Computed values

Compound & Space group & Functional & Theoretical band gap [eV] \\
\hline
PbTiF5 & C2/c & HSE06 & 3.50 \\